Computed values

At the PBE level, Zr2Pt2GeSi (R3m, rhombohedral) shows a volume of 20 Å³ per atom.
According to PBE, the scandium aluminate perovskite(001) surface (thickness t = 7.4 Å) (remark: doubtful: it includes the strain energy of another functional's geometry) has a surface energy of 1.6 J/m².
According to HSE06@PBE, W2S3Se (Pm, monoclinic) has a calculated band gap of 1.4 eV.
At the AM05 level, Mn9Cu3C2N (P-3m1) (remark: doubtful: it includes the strain energy of another functional's geometry) shows an energy of mixing from Mn3CuN and Mn3CuC in the Pm-3m structure of -4.446 meV/atom.
At the rSCAN level, the SrCaPCl(110) surface (P4/mmm, tetragonal) (thickness t = 9.1 Å) shows an ionization energy of 3.6 eV.
According to PBEsol, a (001) film of Ti2Zn (about 11 Å thick) has a work function of 4.1 eV.
At the PBE+D3 level, GaBAl4N6 (Cm) shows a hole mass (harmonic mean over directions) of 0.753 m_e.
At the LDA level, the magnesium metal(10-11) surface (R-3m, rhombohedral) (thickness t = 11.0 Å) shows a work function of 3.3 eV. Experimentally, Mg (P63/mmc) has a work function of 3.69 eV (photoelectric effect).